Calculated properties

At the PET-MAD-S 1.6 (machine-learned potential) level, AlInGa2O6 (P-3m1) (+1% biaxial strain in the (0001) plane) shows an elastic strain energy of 2.780 meV/atom and a direction-averaged in-plane stress σip (positive for tension) of 4.054 GPa.
At the LDA level, Hg5S4Te (I-4m2) (under biaxial strain of +3% in the (100) plane) shows an elastic strain energy of 12.54 meV/atom and a direction-averaged in-plane stress σip (positive for tension) of 2.547 GPa.
At the LDA level, zinc-blende germanium carbide (F-43m) (+3.6% [111] uniaxial strain) (remark: doubtful: it includes the strain energy of another functional's geometry) shows an elastic strain energy of 37.84 meV/atom.
At the LDA level, a sheet of BiSbSe2Te (+0.75% biaxial strain in its plane) shows an elastic strain energy of 0.835 meV/atom and an average in-plane stress (tensile positive) of 0.623 N/m.
At the GGA-PBEsol level, Ba2ZrPbO6 (P4/mmm) (+1% [001] uniaxial strain) shows an elastic strain energy of 1.100 meV/atom and a uniaxial stress σ (positive in tension) of 2.279 GPa.
At the GGA-PBEsol level, Föppl-structure dilithium peroxide (+0.8% [11-20] uniaxial strain) shows an elastic strain energy of 0.237 meV/atom and a uniaxial stress σ (positive in tension) of 1.154 GPa.
At the rev-vdW-DF2 level, h-boron nitride (P6_3/mmc) (+2.4% [11-20] uniaxial strain) shows an elastic strain energy of 12.76 meV/atom and a uniaxial stress σ (positive in tension) of 19.00 GPa.
At the MACE-MPA-0 (machine-learned potential) level, sinoite (disilicon dinitride oxide) (under biaxial strain of -1% in the (100) plane) shows an elastic strain energy of 2.081 meV/atom and a direction-averaged in-plane stress σip (positive for tension) of -2.707 GPa.
According to GGA-PBE, Sc4InAlN6 (C2/m) (+2% [001] uniaxial strain) has an elastic strain energy of 4.677 meV/atom and a uniaxial stress σ (positive in tension) of 6.515 GPa.
According to SevenNet-l3i5 (machine-learned potential), CoPtNi2Al4 (I4/mmm) (under biaxial strain of -1.5% in the (001) plane) has an elastic strain energy of 1.110 meV/atom and a direction-averaged in-plane stress σip (positive for tension) of -0.857 GPa.
According to SevenNet-0 (machine-learned potential), Sn3SiGe5C9 (P31m) (-1% biaxial strain in the (0001) plane) has an elastic strain energy of 3.007 meV/atom and a direction-averaged in-plane stress σip (positive for tension) of -3.621 GPa.
At the PBE+D3(BJ) level, HfSSe (P3m1) (under biaxial strain of +1% in the (0001) plane) shows an elastic strain energy of 1.705 meV/atom and a direction-averaged in-plane stress σip (positive for tension) of 1.485 GPa.
At the PET-OMAD-S (machine-learned potential) level, Ga5AlN6 (Cm) (under biaxial strain of +2.4% in the (001) plane) shows an elastic strain energy of 16.13 meV/atom and a direction-averaged in-plane stress σip (positive for tension) of 9.124 GPa.
At the MACE-MPA-0 (machine-learned potential) level, Cd4Hg2STe5 (P3m1) (uniaxial ε_[0001] = +2%, ε⊥ = 0) shows an elastic strain energy of 2.586 meV/atom and a uniaxial stress σ (positive in tension) of 1.172 GPa.
According to PET-OMat-S (machine-learned potential), Pb2HfSnO6 (Pmm2) (under biaxial strain of -2% in the (010) plane) has an elastic strain energy of 8.732 meV/atom and a direction-averaged in-plane stress σip (positive for tension) of -5.054 GPa.
According to PET-OMat-S+D3(BJ) (machine-learned potential), HfZrSi2O8 (I-4m2) (+3% uniaxial strain along [001], other dimensions held) has an elastic strain energy of 13.22 meV/atom and a uniaxial stress σ (positive in tension) of 12.37 GPa.